With r²SCAN molecular dynamics, we obtain for one impact of a neutral 25 eV Kr atom on Si(100)-(2×1), with one F on each dimer atom (incident along the normal, aimed at a point 0.1 Å from the highest Si atom, on a line that passes 0.59 Å from F 1.5 Å above the top and 0.10 Å from Si at the top, slab at 0 K, depths below the host's highest atom, negative above it) (remark: one trajectory, not a mean) a slab kinetic energy at 69.9 fs of 11.50 eV, a slab kinetic energy at 180.5 fs of 5.23 eV, a slab kinetic energy at 303.5 fs of 5.96 eV, a slab kinetic energy at 411.5 fs of 5.36 eV, a slab kinetic energy at 519.5 fs of 4.47 eV and a slab kinetic energy at 561.5 fs of 4.46 eV. With r²SCAN molecular dynamics, we obtain for one impact of a neutral 50 eV Ar atom on single MoS2 sheet (projectile launched 75° from the normal, aimed to miss one top-layer sulfur atom by 1.18 Å and another by 0.63 Å, 0 K substrate, depths taken from the highest host atom, negative above it) (remark: one trajectory, not a mean) a slab kinetic energy at 122 fs of 1.91 eV, a slab kinetic energy at 165.6 fs of 3.40 eV and a slab kinetic energy at 205.8 fs of 2.03 eV. With r²SCAN molecular dynamics, we obtain for one impact of a neutral 5 eV H atom on uncovered amorphous InGaZnO4 surface (along the normal, aimed 0.1 Å from the highest In atom, closest distance of the line 1.69 Å to O at the top and 0.10 Å to In 1.2 Å below the top, with the slab at 0 K, depths taken from the host's highest atom, positive beneath, negative above) (remark: one trajectory, not a mean; a learned potential made the glass) a slab kinetic energy at 0.3 fs of 0.00 eV, a slab kinetic energy at 2.3 fs of 0.00 eV, a slab kinetic energy at 4.3 fs of 0.00 eV, a slab kinetic energy at 6.4 fs of 0.00 eV, a slab kinetic energy at 8.6 fs of 0.06 eV and a slab kinetic energy at 10.2 fs of 0.19 eV. Calculations on one impact of a neutral 50 eV Ne atom on fluorinated monoclinic HfO2(-111) surface with 18.3 F atoms per nm² (normal impact, in-plane distance from the aim point 1.14 Å for F (height 1.0 Å) and 1.30 Å for Hf (depth 0.5 Å), sample at 0 K, depths referenced to the topmost host atom, negative outward) with r²SCAN molecular dynamics (remark: one trajectory, not a mean) yield a slab kinetic energy at 0.6 fs of 0.00 eV, a slab kinetic energy at 3.6 fs of 0.00 eV, a slab kinetic energy at 6.6 fs of 0.03 eV, a slab kinetic energy at 9.7 fs of 1.38 eV, a slab kinetic energy at 13.1 fs of 6.53 eV and a slab kinetic energy at 16.5 fs of 7.29 eV. With r²SCAN molecular dynamics, we obtain for one impact of a neutral 4 eV Xe atom on pristine platinum (111) surface (projectile launched 45° from the normal, aimed to miss one top-layer platinum atom by 0.89 Å and another by 1.11 Å, 0 K substrate, depths taken from the highest host atom, negative above it) (remark: one trajectory, not a mean) a slab kinetic energy at 1.3 fs of 0.00 eV, a slab kinetic energy at 27.2 fs of 0.00 eV, a slab kinetic energy at 53.6 fs of 0.00 eV, a slab kinetic energy at 80.1 fs of 0.00 eV, a slab kinetic energy at 107.2 fs of 0.01 eV and a slab kinetic energy at 136.4 fs of 0.14 eV. With r²SCAN molecular dynamics, we obtain for one impact of a neutral 50 eV Ar atom on a-Al2O3 with F (reconstructed) (normal incidence at 0 K, aimed 0.1 Å off the highest Al, the path missing an F 1.3 Å above the top by 0.84 Å and a top-level Al by 0.10 Å, z measured downward from the host's highest atom, negative above it) (remark: one trajectory, not a mean; a learned potential made the glass) a slab kinetic energy at 0.8 fs of 0.00 eV, a slab kinetic energy at 5 fs of 0.00 eV, a slab kinetic energy at 9.2 fs of 0.03 eV, a slab kinetic energy at 13.4 fs of 1.42 eV, a slab kinetic energy at 19 fs of 14.98 eV and a slab kinetic energy at 25.6 fs of 25.12 eV. Calculations on one impact of a neutral 50 eV Ar atom on single WSe2 sheet (incident perpendicular to a 0 K slab, targeted 0.1 Å from the middle of the widest opening between the top atoms, undeflected path passing 1.81 Å from one top Se atom and 1.94 Å from another, depths positive below and negative above the uppermost host atom) with r²SCAN molecular dynamics (remark: one trajectory, not a mean) yield a slab kinetic energy at 0.8 fs of 0.00 eV, a slab kinetic energy at 5 fs of 0.00 eV, a slab kinetic energy at 9.2 fs of 0.00 eV, a slab kinetic energy at 13.5 fs of 0.03 eV, a slab kinetic energy at 18 fs of 0.32 eV and a slab kinetic energy at 19.9 fs of 0.68 eV. With r²SCAN molecular dynamics, we obtain for one impact of a neutral 50 eV Ar atom on pristine tungsten (110) surface (projectile launched 30° from the normal, aimed to miss one top-layer tungsten atom by 1.73 Å and another by 0.96 Å, 0 K substrate, depths taken from the highest host atom, negative above it) (remark: one trajectory, not a mean) a slab kinetic energy at 0.8 fs of 0.00 eV, a slab kinetic energy at 5 fs of 0.00 eV, a slab kinetic energy at 9.2 fs of 0.00 eV, a slab kinetic energy at 13.4 fs of 0.00 eV, a slab kinetic energy at 17.6 fs of 0.00 eV and a slab kinetic energy at 21.9 fs of 0.03 eV. With r²SCAN molecular dynamics, we obtain for one impact of a neutral 25 eV Ar atom on bare TiN(100) (incident along the normal, aimed at a point 0.1 Å from the middle of the widest gap between the top atoms, on a line that passes 1.40 Å from N at the top and 1.58 Å from N at the top, slab at 0 K, depths below the host's highest atom, negative above it) (remark: one trajectory, not a mean) a slab kinetic energy at 37.1 fs of 7.88 eV, a slab kinetic energy at 78.8 fs of 5.71 eV, a slab kinetic energy at 101.3 fs of 6.29 eV, a slab kinetic energy at 118.1 fs of 12.01 eV, a slab kinetic energy at 149.3 fs of 12.64 eV and a slab kinetic energy at 163.5 fs of 5.11 eV.